Simulation summary

Task: estimate the r²SCAN result for an O atom (bonded to 1 In and 2 Ga; to 2 In and 2 Ga without the defect; 2.00 Å from the defect) at an O vacancy holding one H (charge +1; as H on metal; the missing O was bonded to 1 In, 1 Ga and 1 Zn; nearest metals In at 1.9 Å, Ga at 2.3 Å, Zn at 2.4 Å, In at 2.8 Å and In at 3.4 Å) in amorphous InGaZnO₄ (a-InGaZnO₄) (remark: not checked against measurements; a learned potential made the glass; without the cell's charged background, about 0.2 eV higher per unit of positive charge; with the core hole its sign may differ).
Answer: initial-state O 1s core-level binding energy shift relative to the O average in the defect-free film 0.51 eV and defect-induced initial-state shift in the O 1s binding energy of the same atom 0.36 eV